Computed values

When Ga2S5 (space group C2/m) is calculated with HSE06+D3(BJ), the formation energy per atom is -0.5 eV atom⁻¹. When Mg₂Se₃Te₃Zn₄ (space group P3m1) is calculated with LDA (remark: doubtful: it includes the strain energy of another functional's geometry), the formation energy per atom is -0.6 eV atom⁻¹. When Hf3SnS8 (space group P2) is calculated with r2SCAN, the formation energy per atom is -1.4 eV atom⁻¹. When As₂BiSc₄Te (space group Cmmm) is calculated with r2SCAN+SOC, the formation energy per atom is -1.3 eV atom⁻¹. When HfNTa (space group Pmn2₁) is calculated with MACE-MPA-0 (machine-learned potential), the formation energy per atom is -1.1 eV atom⁻¹. When TaReS3Se (space group P3m1) is calculated with LDA, the formation energy per atom is -0.7 eV atom⁻¹. When Cd₂Mg₂STe₃ (space group Cm) is calculated with HSE06, the formation energy per atom is -0.9 eV atom⁻¹. We ran HSE06 on CrWF6 (space group R-3) (remark: doubtful: it includes the strain energy of another functional's geometry) and found that its formation energy per atom is -2.6 eV atom⁻¹. When Pb2BiNbO6 (space group P4/mmm) is calculated with PBEsol, the formation energy per atom is -1.5 eV atom⁻¹. When C₃Ca₃Se (space group P6̄m2) is calculated with SG4, the formation energy per atom is -0.5 eV atom⁻¹. We ran PBEsol on CaPtSiN (space group P4/nmm) and found that its formation energy per atom is -1.1 eV atom⁻¹. When N₂ScZr (space group R3̄m) is calculated with HSE06, the formation energy per atom is -2.0 eV atom⁻¹. We ran r2SCAN on HfNNb (space group Cmmm) and found that its formation energy per atom is -1.1 eV atom⁻¹. When Br₂H₄O₂V (space group C2/m) is calculated with PBEsol (remark: not the ground state), the formation energy per atom is -1.0 eV atom⁻¹. We ran MACE-MPA-0 (machine-learned potential) on LuNi4Au (space group F-43m) and found that its formation energy per atom is -0.4 eV atom⁻¹. We ran PET-OMAD-S (machine-learned potential) on C₄TaZr₃ (space group Cmmm) and found that its formation energy per atom is -0.9 eV atom⁻¹.